Simulation summary

Formula  Case  Theory  Remark  NQCC C_Q for ¹⁷O [MHz]
amorphous InGaZnO$_{4}$ with a low mass density of 5.53 g cm⁻³  O atom (bonded to 1 Ga and 2 Zn at 1.83 to 1.88 Å), defect-free, quenched sample 4  LAK on r2SCAN geometries  such values missed their lab check; a learned potential made the glass  3.39